According to MACE-MPA-0 (machine-learned potential), Ge3Si5C4 (space group Pm) (+2.4% biaxial strain in the (100) plane, other dimensions held) (remark: doubtful: it relaxed to a cell whose proportions differ from the given one's by over 8%) has an energy relative to the unstrained cell of 11.55 meV/atom and a mean in-plane stress, positive in tension of 5.228 GPa.
At the PBEsol level, Si3Ge2Sn (space group Imm2, orthorhombic) (-1.2% biaxial strain in the (001) plane) shows an energy relative to the unstrained cell of 2.839 meV/atom and a mean in-plane stress, positive in tension of -1.629 GPa.
According to revPBE, 4H-carborundum (+3% biaxial strain in the (0001) plane) has an energy relative to the unstrained cell of 30.36 meV/atom and a mean in-plane stress, positive in tension of 14.92 GPa.
According to PBEsol, GeSi2 (space group Imm2, orthorhombic) (-0.8% biaxial strain in the (001) plane) has an energy relative to the unstrained cell of 1.375 meV/atom and a mean in-plane stress, positive in tension of -1.290 GPa.
According to r2SCAN, Ge7Si5 (space group P3m1) (-1.5% biaxial strain in the (10-10) plane) has an energy relative to the unstrained cell of 6.521 meV/atom and a mean in-plane stress, positive in tension of -3.178 GPa.
According to MACE-MPA-0 (machine-learned potential), SnPd (space group Pnma, orthorhombic) (+1% biaxial strain in the (010) plane) has an energy relative to the unstrained cell of 0.561 meV/atom and a mean in-plane stress, positive in tension of 0.451 GPa.
At the MACE-MPA-0 (machine-learned potential) level, Cu4Ag (space group C2/m, monoclinic) (+2% biaxial strain in the (100) plane, other dimensions held) shows an energy relative to the unstrained cell of 8.313 meV/atom and a mean in-plane stress, positive in tension of 4.724 GPa.
At the PBEsol level, ordered Sn0.5Ge0.25Si0.25 (space group Pmm2, orthorhombic) (+3% biaxial strain in the (001) plane, other dimensions held) shows an energy relative to the unstrained cell of 17.61 meV/atom and a mean in-plane stress, positive in tension of 3.323 GPa.
According to SevenNet-0+D3(BJ) (machine-learned potential), beta-trisilicon tetranitride (space group P63/m, hexagonal) (+1% biaxial strain in the (10-10) plane) has an energy relative to the unstrained cell of 2.907 meV/atom and a mean in-plane stress, positive in tension of 4.402 GPa.
At the SevenNet-0 (machine-learned potential) level, a 2D form of GaIn3Se3S (-1.2% biaxial strain in its plane) shows an energy relative to the unstrained cell of 2.230 meV/atom and a mean in-plane stress, positive in tension of -0.897 N/m.
At the MACE-MPA-0 (machine-learned potential) level, TiNb2HfO8 (space group Cmm2, orthorhombic) (+3% uniaxial strain along [001]) shows an energy relative to the unstrained cell of 6.256 meV/atom and a uniaxial stress, positive in tension of 5.590 GPa.
At the PET-OMAD-S+D3(BJ) (machine-learned potential) level, a 2D form of As4P3I3 (+2% biaxial strain in its plane) shows an energy relative to the unstrained cell of 2.539 meV/atom and a mean in-plane stress, positive in tension of 0.515 N/m.